{"compound": "TaNi5", "space_group": "F-43m", "method": "SevenNet-l3i5 (machine-learned potential)", "longitudinal wave velocity of the polycrystalline aggregate [km s⁻¹]": 5.024, "polycrystalline transverse sound velocity [km s⁻¹]": 2.317, "Θ_D (elastic) [K]": 340.9}
{"compound": "hexagonal ZrO", "space_group": "P-62m", "system": "+1.5% biaxial strain in the (0001) plane, other dimensions held", "method": "HSE", "calculated bandgap [eV]": 0.0}